First-principles data

r2SCAN predicts that CuHf₂B₂ (Cmmm, No. 65) has a DOS at EF with SOC of 0.35 per eV per atom and a spin-orbit-corrected cohesive energy E_coh of 6.34 eV atom⁻¹.